Simulation summary

r2SCAN ΔSCF on r2SCAN+rVV10 geometries run on clean TiN(100) surface, surface Ti atom (bonded to 5 N and H, and to C of the adsorbate; 0.1 Å below the adsorbate-free surface's top heavy atom) beside intact adsorbed GaEt3, surface concentration Γ = 0.86 nm⁻² (remark: its lab check passed, but had no case like this) finished: core-level Ti 2p3/2 binding-energy shift (relative to the substrate's own line) = 0.08 eV, initial-state part of the Ti 2p3/2 shift (relative to the substrate's own line) = 0.18 eV, final-state (screening) part of the Ti 2p3/2 shift (relative to the substrate's own line) = -0.10 eV